Calculated properties

With r2SCAN, we obtain for TiIrCuAl in F-43m a volume of 13.9 Å³ per atom.